DFT results

Sr₅Si₃ deposited on SiGe(100)
functional: DFT (r2SCAN)
γ_int: -0.19 J m⁻²

hexagonal GaN(11-20)/CaP(10-10) heterojunction
functional: r2SCAN+rVV10 with HSE06 band edges
valence band step from CaP to GaN: -1.67 eV
conduction band step from CaP to GaN: 0.50 eV

PdGa₅ deposited on AlGaN₂(10-10)
functional: DFT (r2SCAN)
γ_int: 1.09 J m⁻²

TiO₂(110) (brookite type)/Tl(0001) interface
functional: r2SCAN+rVV10
separation between the metal and substrate slabs: 2.20 Å